Computed values

| compound | system | functional | remark | result |
|---|---|---|---|---|
| gaseous LiF | name: lithium fluoride | binary-encounter-Bethe (BEB) theory on G0W0 levels//ωB97X-D3(BJ) | not checked against measurements | total electron-impact ionization cross section at 12 eV 0.0804 Å²; total electron-impact ionization cross section at 15 eV 0.559 Å²; total electron-impact ionization cross section at 20 eV 1.25 Å²; total electron-impact ionization cross section at 30 eV 2.14 Å²; total electron-impact ionization cross section at 50 eV 2.94 Å²; total electron-impact ionization cross section at 70 eV 3.21 Å² |
| gaseous RuF2(CO)2 | name: dicarbonyldifluororuthenium | binary-encounter-Bethe (BEB) theory on G0W0 levels//ωB97X-D3(BJ) | not checked against measurements; a ground state's spin is unsure | total electron-impact ionization cross section at 12 eV 0.241 Å²; total electron-impact ionization cross section at 15 eV 1.00 Å²; total electron-impact ionization cross section at 20 eV 3.22 Å²; total electron-impact ionization cross section at 30 eV 7.32 Å²; total electron-impact ionization cross section at 50 eV 11.3 Å²; total electron-impact ionization cross section at 70 eV 12.8 Å² |
| gaseous RuHCl2 | name: dichlorohydridoruthenium | binary-encounter-Bethe (BEB) theory on Hartree-Fock orbitals with an ωB97M-V threshold | not checked against measurements | total electron-impact ionization cross section at 12 eV 0.0901 Å²; total electron-impact ionization cross section at 15 eV 1.33 Å² |
| gaseous HfF4(PH3) | name: tetrafluoro(phosphine)hafnium | binary-encounter-Bethe (BEB) theory on G0W0 levels//ωB97X-D3(BJ) | not checked against measurements | total electron-impact ionization cross section at 12 eV 0.00605 Å²; total electron-impact ionization cross section at 15 eV 0.339 Å²; total electron-impact ionization cross section at 20 eV 2.75 Å²; total electron-impact ionization cross section at 30 eV 6.74 Å²; total electron-impact ionization cross section at 50 eV 10.6 Å²; total electron-impact ionization cross section at 70 eV 12.1 Å² |
| gaseous SiH2ClBr | name: bromochlorosilane | binary-encounter-Bethe (BEB) theory on G0W0 levels//ωB97X-D3(BJ) | not checked against measurements | total electron-impact ionization cross section at 12 eV 0.187 Å²; total electron-impact ionization cross section at 15 eV 1.70 Å²; total electron-impact ionization cross section at 20 eV 4.67 Å²; total electron-impact ionization cross section at 30 eV 8.48 Å²; total electron-impact ionization cross section at 50 eV 11.1 Å²; total electron-impact ionization cross section at 70 eV 11.3 Å² |
| gaseous AlH2(SiH3) | name: dihydrido(silyl)aluminium | binary-encounter-Bethe (BEB) theory on G0W0 levels//ωB97X-D3(BJ) | not checked against measurements | total electron-impact ionization cross section at 12 eV 0.488 Å²; total electron-impact ionization cross section at 15 eV 2.07 Å²; total electron-impact ionization cross section at 20 eV 4.70 Å²; total electron-impact ionization cross section at 30 eV 7.72 Å²; total electron-impact ionization cross section at 50 eV 9.21 Å²; total electron-impact ionization cross section at 70 eV 9.02 Å² |
| gaseous SiCl4(NHMe2) | name: tetrachloro(dimethylamine)silicon | binary-encounter-Bethe (BEB) theory on G0W0 levels//ωB97X-D3(BJ) | not checked against measurements | total electron-impact ionization cross section at 12 eV 0.531 Å²; total electron-impact ionization cross section at 15 eV 3.38 Å²; total electron-impact ionization cross section at 20 eV 9.31 Å²; total electron-impact ionization cross section at 30 eV 17.6 Å²; total electron-impact ionization cross section at 50 eV 24.1 Å²; total electron-impact ionization cross section at 70 eV 25.2 Å² |
| gaseous ScCl2(OiPr) | name: dichloro(isopropoxo)scandium | binary-encounter-Bethe (BEB) theory on G0W0 levels//ωB97X-D3(BJ) | not checked against measurements | total electron-impact ionization cross section at 12 eV 0.309 Å²; total electron-impact ionization cross section at 15 eV 2.81 Å²; total electron-impact ionization cross section at 20 eV 7.60 Å²; total electron-impact ionization cross section at 30 eV 14.2 Å²; total electron-impact ionization cross section at 50 eV 19.5 Å²; total electron-impact ionization cross section at 70 eV 20.6 Å² |
| gaseous NiFCl | name: chlorofluoronickel | binary-encounter-Bethe (BEB) theory on Hartree-Fock orbitals with an ωB97M-V threshold | not checked against measurements | total electron-impact ionization cross section at 12 eV 0.00395 Å²; total electron-impact ionization cross section at 15 eV 0.484 Å² |
| gaseous InCl3(AsH3) | name: (arsine)trichloroindium | binary-encounter-Bethe (BEB) theory on G0W0 levels//ωB97X-D3(BJ) | not checked against measurements | total electron-impact ionization cross section at 12 eV 0.443 Å²; total electron-impact ionization cross section at 15 eV 3.15 Å²; total electron-impact ionization cross section at 20 eV 7.96 Å²; total electron-impact ionization cross section at 30 eV 14.0 Å²; total electron-impact ionization cross section at 50 eV 18.6 Å²; total electron-impact ionization cross section at 70 eV 19.3 Å² |
| gaseous ZnCl2(NHMe2) | name: dichloro(dimethylamine)zinc | binary-encounter-Bethe (BEB) theory on Hartree-Fock orbitals with an ωB97M-V threshold | not checked against measurements | total electron-impact ionization cross section at 12 eV 0.498 Å² |
| gaseous SiH3(CH2SiMe3) | name: (trimethylsilylmethyl)silane | binary-encounter-Bethe (BEB) theory on G0W0 levels//ωB97X-D3(BJ) | not checked against measurements | total electron-impact ionization cross section at 12 eV 0.449 Å²; total electron-impact ionization cross section at 15 eV 2.76 Å²; total electron-impact ionization cross section at 20 eV 7.97 Å²; total electron-impact ionization cross section at 30 eV 15.0 Å²; total electron-impact ionization cross section at 50 eV 20.0 Å²; total electron-impact ionization cross section at 70 eV 20.6 Å² |
| gaseous InCl2(OSiH3) | name: dichloro(siloxo)indium | binary-encounter-Bethe (BEB) theory on G0W0 levels//ωB97X-D3(BJ) | not checked against measurements | total electron-impact ionization cross section at 12 eV 0.0756 Å²; total electron-impact ionization cross section at 15 eV 1.99 Å²; total electron-impact ionization cross section at 20 eV 5.79 Å²; total electron-impact ionization cross section at 30 eV 10.9 Å²; total electron-impact ionization cross section at 50 eV 15.1 Å²; total electron-impact ionization cross section at 70 eV 16.0 Å² |
| gaseous B(SiCl3)Cl2 | name: dichloro(trichlorosilyl)borane | binary-encounter-Bethe (BEB) theory on G0W0 levels//ωB97X-D3(BJ) | not checked against measurements | total electron-impact ionization cross section at 12 eV 0.119 Å²; total electron-impact ionization cross section at 15 eV 2.31 Å²; total electron-impact ionization cross section at 20 eV 7.53 Å²; total electron-impact ionization cross section at 30 eV 14.6 Å²; total electron-impact ionization cross section at 50 eV 20.0 Å²; total electron-impact ionization cross section at 70 eV 20.9 Å² |
| gaseous LaCl3(NMe3) | name: trichloro(trimethylamine)lanthanum | binary-encounter-Bethe (BEB) theory on G0W0 levels//ωB97X-D3(BJ) | not checked against measurements | total electron-impact ionization cross section at 12 eV 0.959 Å²; total electron-impact ionization cross section at 15 eV 4.56 Å²; total electron-impact ionization cross section at 20 eV 10.6 Å²; total electron-impact ionization cross section at 30 eV 19.0 Å²; total electron-impact ionization cross section at 50 eV 25.8 Å²; total electron-impact ionization cross section at 70 eV 27.0 Å² |
| gaseous CuF(hfac) | name: fluoro(hexafluoroacetylacetonato)copper | binary-encounter-Bethe (BEB) theory on Hartree-Fock orbitals with an ωB97M-V threshold | not checked against measurements | total electron-impact ionization cross section at 12 eV 0.145 Å²; total electron-impact ionization cross section at 15 eV 0.488 Å²; total electron-impact ionization cross section at 20 eV 1.94 Å²; total electron-impact ionization cross section at 30 eV 6.75 Å²; total electron-impact ionization cross section at 50 eV 12.9 Å²; total electron-impact ionization cross section at 70 eV 15.8 Å² |
| gaseous AlMe2(OMe) | name: methoxodimethylaluminium | binary-encounter-Bethe (BEB) theory on G0W0 levels//ωB97X-D3(BJ) | not checked against measurements | total electron-impact ionization cross section at 12 eV 0.424 Å²; total electron-impact ionization cross section at 15 eV 1.82 Å²; total electron-impact ionization cross section at 20 eV 5.19 Å²; total electron-impact ionization cross section at 30 eV 9.91 Å²; total electron-impact ionization cross section at 50 eV 13.6 Å²; total electron-impact ionization cross section at 70 eV 14.4 Å² |
| gaseous CrO2HEt | name: ethylhydridodioxochromium | binary-encounter-Bethe (BEB) theory on G0W0 levels//ωB97X-D3(BJ) | not checked against measurements | total electron-impact ionization cross section at 12 eV 0.194 Å²; total electron-impact ionization cross section at 15 eV 1.28 Å²; total electron-impact ionization cross section at 20 eV 3.85 Å²; total electron-impact ionization cross section at 30 eV 7.79 Å²; total electron-impact ionization cross section at 50 eV 11.4 Å²; total electron-impact ionization cross section at 70 eV 12.5 Å² |
| gaseous MoF5(SMe) | name: pentafluoro(methanethiolato)molybdenum | binary-encounter-Bethe (BEB) theory on G0W0 levels//ωB97X-D3(BJ) | not checked against measurements | total electron-impact ionization cross section at 12 eV 0.173 Å²; total electron-impact ionization cross section at 15 eV 0.868 Å²; total electron-impact ionization cross section at 20 eV 3.70 Å²; total electron-impact ionization cross section at 30 eV 8.82 Å²; total electron-impact ionization cross section at 50 eV 13.9 Å²; total electron-impact ionization cross section at 70 eV 15.7 Å² |
| gaseous CHClBr2 | name: dibromochloromethane | binary-encounter-Bethe (BEB) theory on G0W0 levels//ωB97X-D3(BJ) | not checked against measurements | total electron-impact ionization cross section at 12 eV 0.491 Å²; total electron-impact ionization cross section at 15 eV 2.57 Å²; total electron-impact ionization cross section at 20 eV 6.01 Å²; total electron-impact ionization cross section at 30 eV 10.4 Å²; total electron-impact ionization cross section at 50 eV 13.6 Å²; total electron-impact ionization cross section at 70 eV 14.0 Å² |
| gaseous CoH2F | name: fluorodihydridocobalt | binary-encounter-Bethe (BEB) theory on G0W0 levels//ωB97X-D3(BJ) | not checked against measurements; a ground state's spin is unsure; a species has a lower, rearranged form | total electron-impact ionization cross section at 12 eV 0.128 Å²; total electron-impact ionization cross section at 15 eV 0.651 Å²; total electron-impact ionization cross section at 20 eV 1.88 Å²; total electron-impact ionization cross section at 30 eV 3.60 Å²; total electron-impact ionization cross section at 50 eV 5.24 Å²; total electron-impact ionization cross section at 70 eV 5.87 Å² |
| gaseous CrCl3 | name: chromium trichloride | binary-encounter-Bethe (BEB) theory on G0W0 levels//ωB97X-D3(BJ) | not checked against measurements | total electron-impact ionization cross section at 12 eV 0.0938 Å²; total electron-impact ionization cross section at 15 eV 1.68 Å²; total electron-impact ionization cross section at 20 eV 4.90 Å²; total electron-impact ionization cross section at 30 eV 9.05 Å²; total electron-impact ionization cross section at 50 eV 12.4 Å²; total electron-impact ionization cross section at 70 eV 13.2 Å² |
| gaseous TaH5 | name: tantalum pentahydride | binary-encounter-Bethe (BEB) theory on G0W0 levels//ωB97X-D3(BJ) | not checked against measurements | total electron-impact ionization cross section at 12 eV 0.230 Å²; total electron-impact ionization cross section at 15 eV 1.70 Å²; total electron-impact ionization cross section at 20 eV 3.93 Å²; total electron-impact ionization cross section at 30 eV 6.35 Å²; total electron-impact ionization cross section at 50 eV 7.71 Å²; total electron-impact ionization cross section at 70 eV 7.78 Å² |
| gaseous ZrOF2 | name: difluorooxozirconium | binary-encounter-Bethe (BEB) theory on G0W0 levels//ωB97X-D3(BJ) | not checked against measurements | total electron-impact ionization cross section at 12 eV 0.0455 Å²; total electron-impact ionization cross section at 15 eV 0.622 Å²; total electron-impact ionization cross section at 20 eV 2.26 Å²; total electron-impact ionization cross section at 30 eV 4.64 Å²; total electron-impact ionization cross section at 50 eV 7.04 Å²; total electron-impact ionization cross section at 70 eV 8.01 Å² |